Relaxed structures from a DFT study of Cd on Zn's site at the perfect basal screw dislocation in ZnO (P63mc)

They can include metastable forms and reference structures, such as a clean host or a free molecule. Learned potentials proposed many of the starting structures, and made any amorphous part.

The defect in the dipole's cell (CdO288Zn287), relaxed in r2SCAN:
576
Lattice="16.8602 -15.5683 1.6174 16.7856 15.5684 -1.618 0 0 12.941" pbc="T T T"
O 23.575 7.459 -0.678
Zn 10.491 8.066 -0.641
O 12.359 7.46 -0.463
Zn 21.719 8.1 -0.482
O 21.72 10.079 -0.468
Zn 12.362 10.682 -0.469
O 21.709 4.907 -0.383
Zn 12.362 5.487 -0.395
O 17.968 7.484 -0.386
Zn 16.098 8.099 -0.379
O 16.103 10.074 -0.382
Zn 17.97 10.7 -0.378
O 16.104 4.881 -0.302
Zn 17.97 5.51 -0.299
O 17.971 12.675 -0.3
Zn 16.101 13.292 -0.29
O 12.337 2.275 -0.185
Zn 21.682 2.938 -0.205
O 17.958 2.29 -0.134
Zn 16.092 2.909 -0.127
O 16.137 -0.303 0.128
Zn 18.003 0.323 0.12
O 21.777 -0.3 0.175
Zn 12.383 0.314 0.194
O 3.932 2.285 0.208
Zn 30.111 2.909 0.185
O 17.993 -2.894 0.3
Zn 16.124 -2.276 0.295
Zn 23.604 0.406 0.318
O 12.384 -2.908 0.381
Zn 21.724 -2.275 0.414
O 10.538 -0.304 0.412
O 26.319 2.272 0.372
Zn 7.712 2.862 0.459
Zn 10.528 -2.269 0.581
O 7.712 4.84 0.587
Zn 26.376 5.482 0.614
O 10.527 -5.5 0.676
Zn 23.607 -4.901 0.678
O 23.542 -2.939 0.739
Zn 24.514 8.091 0.941
O 27.367 -5.53 0.971
Zn 6.796 -4.859 0.966
O 6.79 -2.879 1.009
O 24.54 4.864 1.038
Zn 9.549 5.463 1.011
O 9.548 7.439 0.976
Zn 27.405 -2.259 1.087
O 20.772 7.493 1.136
O 13.303 10.063 1.147
Zn 20.778 10.699 1.15
Zn 4.927 -2.274 1.224
O 27.37 -0.291 1.214
Zn 24.545 2.891 1.171
O 13.302 4.871 1.224
Zn 20.771 5.52 1.238
O 15.163 7.475 1.239
Zn 13.294 8.089 1.155
Zn 18.904 8.107 1.233
O 18.909 10.082 1.238
Zn 15.166 10.692 1.238
O 29.254 -2.915 1.26
Zn 6.781 0.35 1.289
O 9.486 2.244 1.254
O 18.908 4.889 1.319
Zn 15.167 5.501 1.316
O 15.175 12.666 1.33
Zn 18.906 13.295 1.32
O 4.938 -0.299 1.434
Zn 29.219 0.32 1.432
O 20.751 2.285 1.412
Zn 13.286 2.904 1.436
O 32.963 -0.303 1.493
Zn 1.184 0.321 1.496
O 15.151 2.285 1.49
Zn 18.893 2.917 1.485
O 15.19 -13.283 1.748
O 18.949 -0.298 1.739
Zn 15.193 0.316 1.743
Zn 18.933 -12.654 1.753
O 13.331 -0.309 1.815
Zn 20.815 0.332 1.785
O 29.168 2.28 1.808
Zn 4.876 2.912 1.829
O 18.944 -10.682 1.917
Zn 15.204 -10.065 1.922
O 15.189 -2.9 1.914
Zn 18.919 -2.271 1.922
O 13.339 -10.692 2.016
Zn 20.811 -10.062 2.004
O 15.197 -8.091 1.999
Zn 18.942 -7.467 2.005
O 18.939 -5.492 2
Zn 15.196 -4.874 2.003
O 20.777 -2.897 2.026
Zn 13.321 -2.28 1.996
O 24.62 -0.274 1.968
Zn 9.549 0.33 2.019
Zn 27.316 2.902 1.989
O 20.808 -8.089 2.104
Zn 13.329 -7.473 2.086
O 13.331 -5.499 2.1
Zn 20.809 -4.873 2.085
O 6.708 2.25 2.051
O 9.572 -2.892 2.201
O 27.331 4.862 2.233
Zn 6.76 5.469 2.211
O 9.583 -8.108 2.271
Zn 24.557 -7.495 2.302
O 24.569 -5.519 2.285
Zn 9.586 -4.869 2.291
Zn 24.573 -2.245 2.253
O 7.733 -5.497 2.583
Zn 26.415 -4.869 2.571
Zn 7.743 -2.251 2.634
O 10.506 4.849 2.628
Zn 23.581 5.486 2.649
O 23.574 7.465 2.559
Zn 10.486 8.088 2.588
O 26.406 -2.89 2.673
O 3.987 -2.892 2.84
Zn 26.374 0.336 2.84
O 23.533 2.255 2.802
Zn 12.36 5.494 2.841
O 12.351 7.468 2.772
Zn 21.718 8.104 2.754
O 21.721 10.082 2.767
Zn 12.357 10.685 2.762
Zn 30.171 -2.277 2.879
O 7.792 -0.277 2.865
Zn 10.483 2.889 2.874
O 16.104 4.881 2.934
O 21.715 4.89 2.852
Zn 17.969 5.509 2.937
O 17.968 7.483 2.85
Zn 16.099 8.1 2.857
O 16.105 10.074 2.855
Zn 17.971 10.699 2.858
O 17.971 12.675 2.937
Zn 16.103 13.293 2.949
O 30.162 -0.306 3.048
Zn 21.7 2.918 3.024
O 2.127 -0.3 3.112
Zn 3.99 0.333 3.059
Zn 32.024 0.319 3.113
O 12.338 2.274 3.051
O 17.956 2.289 3.102
Zn 16.091 2.91 3.108
O 17.996 -13.281 3.37
Zn 16.131 -12.658 3.365
O 16.135 -0.303 3.363
O 21.763 -0.303 3.41
Zn 12.382 0.313 3.429
Zn 18.002 0.322 3.354
O 3.931 2.283 3.443
Zn 30.114 2.909 3.424
O 16.141 -10.687 3.54
Zn 18.007 -10.061 3.535
O 17.985 -2.896 3.538
Zn 16.119 -2.276 3.532
Zn 23.605 0.352 3.546
O 21.752 -10.685 3.62
Zn 12.4 -10.069 3.635
O 18.003 -8.087 3.623
Zn 16.134 -7.468 3.617
O 16.134 -5.494 3.622
Zn 18.002 -4.871 3.616
O 12.383 -2.909 3.615
Zn 21.748 -2.281 3.622
O 10.537 -0.305 3.647
O 26.312 2.248 3.601
O 12.388 -8.095 3.703
Zn 21.756 -7.472 3.717
O 21.758 -5.494 3.7
Zn 12.389 -4.882 3.715
Zn 7.713 2.86 3.695
Zn 10.527 -2.27 3.815
O 7.715 4.837 3.823
Zn 26.371 5.478 3.849
O 23.61 -8.12 3.918
Zn 10.523 -7.478 3.891
O 10.526 -5.501 3.913
Zn 23.62 -4.862 3.89
O 23.607 -2.885 3.86
O 27.355 -5.503 4.189
Zn 6.797 -4.858 4.201
O 6.791 -2.878 4.245
Zn 9.549 5.473 4.243
O 9.545 7.451 4.206
Zn 24.515 8.094 4.177
Zn 27.363 -2.267 4.295
O 24.536 4.845 4.267
O 27.365 -0.301 4.45
Zn 24.537 2.867 4.393
O 20.773 7.487 4.369
Zn 13.292 8.093 4.389
O 13.298 10.067 4.378
Zn 20.779 10.699 4.386
O 29.218 -2.909 4.484
Zn 4.929 -2.273 4.459
Zn 6.782 0.35 4.525
O 9.486 2.24 4.49
O 13.301 4.873 4.458
Zn 20.774 5.513 4.469
O 15.161 7.476 4.474
Zn 18.906 8.105 4.468
O 18.912 10.08 4.473
Zn 15.163 10.693 4.472
O 20.754 2.285 4.643
O 18.909 4.889 4.553
Zn 15.165 5.502 4.551
O 15.16 12.669 4.561
Zn 18.91 13.297 4.554
O 4.939 -0.299 4.669
O 32.963 -0.302 4.73
Zn 1.184 0.322 4.732
Zn 29.21 0.318 4.666
O 15.149 2.285 4.725
Zn 13.284 2.906 4.67
Zn 18.896 2.916 4.717
O 15.193 -13.281 4.984
Zn 18.933 -12.653 4.988
O 18.946 -0.301 4.974
Zn 15.19 0.317 4.978
Zn 20.81 0.332 5.017
O 29.162 2.279 5.042
O 15.183 -2.901 5.148
Zn 18.932 -2.275 5.148
O 13.33 -0.309 5.05
Zn 4.876 2.912 5.062
O 18.945 -10.681 5.153
Zn 15.205 -10.065 5.158
Zn 20.811 -10.059 5.236
O 15.196 -8.091 5.234
Zn 18.942 -7.466 5.239
O 18.943 -5.491 5.233
Zn 15.194 -4.876 5.237
O 20.796 -2.897 5.238
Zn 13.317 -2.28 5.232
O 24.62 -0.271 5.207
Zn 27.307 2.896 5.219
O 13.339 -10.692 5.253
O 20.808 -8.086 5.335
Zn 13.328 -7.475 5.322
O 13.329 -5.5 5.335
Zn 20.813 -4.873 5.316
Zn 9.55 0.329 5.255
O 6.708 2.25 5.287
O 9.573 -2.891 5.438
Zn 24.575 -2.244 5.445
Zn 6.76 5.469 5.443
O 9.581 -8.112 5.507
Zn 24.553 -7.483 5.531
O 24.561 -5.505 5.505
Zn 9.587 -4.868 5.527
O 27.327 4.857 5.465
O 7.733 -5.495 5.819
Zn 26.41 -4.869 5.806
O 23.575 7.46 5.792
Zn 10.486 8.09 5.821
O 26.4 -2.89 5.906
Zn 7.743 -2.251 5.87
O 10.505 4.85 5.86
Zn 23.583 5.48 5.88
O 23.53 2.257 6.034
O 12.35 7.469 6.006
Zn 21.719 8.101 5.988
O 21.721 10.079 6.002
Zn 12.355 10.685 5.997
O 3.99 -2.892 6.075
Zn 30.152 -2.279 6.103
O 7.792 -0.277 6.101
Zn 26.373 0.332 6.079
Zn 10.483 2.89 6.108
O 21.714 4.89 6.086
Zn 12.359 5.495 6.075
O 17.969 7.483 6.084
Zn 16.099 8.1 6.091
O 16.106 10.074 6.086
Zn 17.972 10.699 6.091
O 16.104 4.881 6.168
Zn 17.969 5.509 6.17
O 17.973 12.675 6.168
Zn 16.106 13.294 6.173
O 2.129 -0.299 6.347
O 30.156 -0.308 6.281
Zn 3.992 0.335 6.295
Zn 32.017 0.318 6.348
O 12.337 2.274 6.286
O 17.957 2.29 6.335
Zn 16.091 2.91 6.343
Zn 21.697 2.919 6.258
O 17.997 -13.28 6.606
Zn 16.132 -12.658 6.602
O 16.132 -0.303 6.597
O 21.756 -0.299 6.645
Zn 17.998 0.323 6.586
Zn 12.383 0.314 6.665
O 3.932 2.286 6.68
Zn 30.109 2.908 6.658
O 16.141 -10.686 6.776
Zn 18.007 -10.061 6.77
Zn 18.001 -4.871 6.847
O 17.983 -2.897 6.76
Zn 16.117 -2.276 6.762
Zn 21.739 -2.277 6.849
Zn 23.597 0.356 6.774
O 26.31 2.246 6.835
O 21.751 -10.685 6.852
Zn 12.397 -10.071 6.87
O 12.387 -8.097 6.939
O 18.002 -8.087 6.856
Zn 16.133 -7.469 6.852
O 16.132 -5.494 6.856
O 21.755 -5.496 6.936
O 12.384 -2.909 6.853
O 10.538 -0.304 6.883
Zn 7.712 2.863 6.931
Zn 21.755 -7.474 6.951
Zn 12.389 -4.882 6.951
O 23.6 -2.887 7.037
O 23.61 -8.121 7.146
Zn 10.522 -7.479 7.126
O 10.526 -5.501 7.148
Zn 23.616 -4.863 7.117
Zn 10.528 -2.269 7.053
O 7.712 4.84 7.06
Zn 26.372 5.477 7.083
O 27.352 -5.5 7.421
Zn 6.796 -4.858 7.437
O 9.547 7.444 7.436
Zn 24.514 8.09 7.412
O 6.791 -2.879 7.481
Zn 27.354 -2.269 7.531
O 24.536 4.849 7.5
Zn 9.55 5.466 7.477
Zn 24.537 2.873 7.622
O 20.773 7.488 7.604
Zn 13.294 8.09 7.622
O 13.304 10.063 7.607
Zn 20.778 10.698 7.621
O 29.21 -2.908 7.717
Zn 4.929 -2.273 7.696
O 27.358 -0.304 7.692
O 9.486 2.244 7.725
O 13.301 4.872 7.691
Zn 20.773 5.515 7.702
O 15.163 7.475 7.708
Zn 18.906 8.105 7.703
O 18.91 10.081 7.709
Zn 15.167 10.693 7.705
Zn 6.782 0.351 7.76
O 18.907 4.89 7.788
Zn 15.166 5.501 7.786
O 15.176 12.667 7.788
Zn 18.907 13.296 7.789
O 4.939 -0.298 7.905
Zn 29.204 0.317 7.902
O 20.752 2.29 7.878
Zn 13.286 2.905 7.905
O 32.964 -0.302 7.961
Zn 1.185 0.322 7.966
O 15.151 2.285 7.961
Zn 18.892 2.918 7.952
O 15.189 -13.282 8.219
Zn 18.933 -12.654 8.224
O 18.937 -0.298 8.208
Zn 15.194 0.316 8.215
Zn 20.799 0.338 8.248
O 13.332 -0.309 8.287
O 29.16 2.278 8.277
Zn 4.878 2.916 8.299
O 18.944 -10.682 8.389
Zn 15.203 -10.065 8.393
O 15.19 -2.9 8.386
O 20.767 -2.9 8.448
Zn 18.91 -2.271 8.375
O 24.611 -0.27 8.435
O 13.338 -10.693 8.488
Zn 20.811 -10.063 8.47
O 15.197 -8.091 8.47
Zn 18.94 -7.467 8.473
O 18.935 -5.493 8.467
Zn 15.196 -4.875 8.473
Zn 20.805 -4.875 8.548
Zn 13.322 -2.28 8.468
Zn 9.55 0.331 8.491
O 6.709 2.251 8.523
Zn 27.304 2.894 8.454
O 20.806 -8.091 8.566
Zn 13.328 -7.475 8.556
O 13.331 -5.5 8.57
Zn 24.56 -2.246 8.63
O 9.582 -8.112 8.742
O 24.564 -5.519 8.724
O 9.573 -2.892 8.673
O 27.327 4.856 8.701
Zn 6.762 5.478 8.681
Zn 24.555 -7.496 8.758
Zn 9.586 -4.869 8.763
Zn 26.406 -4.869 9.041
O 23.575 7.457 9.028
Zn 10.491 8.075 9.049
O 7.733 -5.498 9.054
Zn 7.743 -2.25 9.105
O 10.505 4.854 9.098
Zn 23.584 5.476 9.118
O 26.384 -2.887 9.15
O 12.356 7.465 9.241
Zn 21.72 8.1 9.222
O 21.721 10.079 9.237
Zn 12.365 10.679 9.228
O 3.988 -2.893 9.31
Zn 30.174 -2.275 9.32
O 7.792 -0.277 9.337
Zn 26.364 0.328 9.324
O 23.529 2.283 9.265
Zn 10.483 2.893 9.344
O 21.711 4.898 9.322
Zn 12.362 5.491 9.311
O 17.968 7.484 9.32
Zn 16.098 8.1 9.326
O 16.103 10.074 9.323
Zn 17.97 10.7 9.327
O 16.104 4.881 9.403
Zn 17.969 5.51 9.406
O 17.971 12.675 9.405
Zn 16.101 13.292 9.412
O 30.161 -0.306 9.511
Zn 3.991 0.336 9.53
O 12.337 2.275 9.521
Zn 21.691 2.928 9.494
O 2.128 -0.299 9.581
Zn 32.022 0.319 9.581
O 17.958 2.289 9.572
Zn 16.092 2.909 9.579
O 17.996 -13.28 9.841
Zn 16.13 -12.657 9.836
O 16.137 -0.303 9.835
Zn 18.003 0.323 9.829
O 21.745 -0.293 9.876
Zn 12.383 0.314 9.9
O 3.932 2.287 9.914
Zn 30.109 2.907 9.892
O 16.14 -10.686 10.01
Zn 18.007 -10.06 10.006
O 17.995 -2.893 10.008
Zn 16.125 -2.276 10.002
Zn 23.577 0.389 9.982
O 21.754 -10.68 10.089
Zn 12.396 -10.072 10.105
O 18.003 -8.086 10.093
Zn 16.134 -7.468 10.087
O 16.135 -5.493 10.092
Zn 18.003 -4.87 10.085
O 12.385 -2.908 10.087
O 23.508 -2.944 10.137
Zn 21.684 -2.269 10.063
O 10.538 -0.304 10.118
O 26.313 2.247 10.074
O 12.387 -8.097 10.174
Zn 21.746 -7.488 10.186
O 21.731 -5.513 10.169
Zn 12.389 -4.882 10.186
Zn 7.713 2.864 10.166
Zn 23.595 -4.903 10.326
Zn 10.529 -2.269 10.287
O 7.713 4.842 10.294
Zn 26.368 5.478 10.317
O 23.613 -8.108 10.387
Zn 10.522 -7.479 10.36
O 10.527 -5.501 10.383
O 27.363 -5.517 10.642
Zn 24.513 8.091 10.647
Zn 6.796 -4.858 10.671
O 6.79 -2.879 10.715
Zn 27.414 -2.281 10.747
O 24.537 4.844 10.738
Zn 9.547 5.476 10.713
O 9.543 7.458 10.674
O 20.772 7.493 10.839
O 13.299 10.063 10.849
O 29.262 -2.918 10.936
Zn 4.928 -2.273 10.93
O 27.37 -0.317 10.922
Zn 24.535 2.86 10.875
O 13.303 4.87 10.927
Zn 20.771 5.521 10.938
O 15.163 7.475 10.943
Zn 13.294 8.089 10.86
Zn 18.904 8.107 10.938
O 18.909 10.082 10.944
Zn 15.164 10.692 10.942
Zn 20.778 10.697 10.856
Zn 6.782 0.351 10.995
O 9.486 2.243 10.959
O 18.907 4.891 11.023
Zn 15.167 5.501 11.021
O 15.173 12.666 11.03
Zn 18.906 13.295 11.025
O 4.938 -0.298 11.139
Zn 29.215 0.314 11.135
O 20.755 2.291 11.117
Zn 13.287 2.903 11.14
O 32.963 -0.303 11.196
Zn 1.184 0.321 11.202
O 15.152 2.284 11.196
Zn 18.894 2.918 11.188
O 18.951 -0.299 11.448
O 15.189 -13.281 11.454
Zn 18.932 -12.655 11.459
O 13.332 -0.308 11.521
Zn 15.193 0.316 11.45
Zn 20.814 0.339 11.497
O 29.161 2.276 11.512
Zn 4.877 2.915 11.535
O 18.943 -10.683 11.624
Zn 15.203 -10.066 11.628
O 15.189 -2.9 11.621
Zn 18.933 -2.273 11.625
O 24.63 -0.089 11.644
O 13.338 -10.694 11.722
Zn 20.809 -10.066 11.708
O 15.197 -8.091 11.705
Zn 18.941 -7.464 11.71
O 18.941 -5.488 11.705
Zn 15.196 -4.875 11.708
O 20.804 -2.891 11.721
Zn 13.322 -2.279 11.702
Zn 9.549 0.33 11.725
Zn 27.31 2.91 11.683
O 20.804 -8.094 11.807
Zn 13.329 -7.473 11.79
O 13.331 -5.499 11.805
Zn 20.811 -4.872 11.79
O 6.708 2.251 11.757
O 9.572 -2.892 11.908
Cd 24.583 -2.265 11.88
O 27.33 4.867 11.934
Zn 6.762 5.478 11.914
O 9.581 -8.111 11.976
Zn 24.553 -7.466 12
O 24.558 -5.471 11.971
Zn 9.586 -4.869 11.997
O 7.733 -5.497 12.289
Zn 26.445 -4.917 12.285
Zn 7.742 -2.251 12.34
O 10.505 4.854 12.329
O 26.577 -2.96 12.4
Zn 23.584 5.477 12.351
O 3.987 -2.893 12.545
Zn 26.4 0.374 12.543
O 23.52 2.311 12.531
Zn 30.164 -2.284 12.572
O 7.792 -0.277 12.571
Zn 10.482 2.892 12.577
O 30.16 -0.311 12.749
O 2.127 -0.3 12.817
Zn 3.991 0.334 12.764
Zn 32.021 0.316 12.817
O 17.996 -13.281 13.076
Zn 16.131 -12.658 13.071
O 16.14 -10.687 13.246
Zn 18.007 -10.06 13.241
O 21.754 -10.681 13.326
Zn 12.4 -10.066 13.339
O 18.003 -8.086 13.328
Zn 16.134 -7.468 13.322
O 16.135 -5.493 13.327
Zn 18.003 -4.87 13.323
O 12.388 -8.093 13.409
Zn 21.749 -7.484 13.423
O 21.742 -5.508 13.408
Zn 12.39 -4.882 13.421
O 23.615 -8.108 13.618
Zn 10.522 -7.478 13.594
